WSi3O8 (space group C222) by RPA@r2SCAN (remark: doubtful: it includes the strain energy of another functional's geometry) => energy of mixing from WO2 and SiO2 in the I41/amd structure 234.8 meV/atom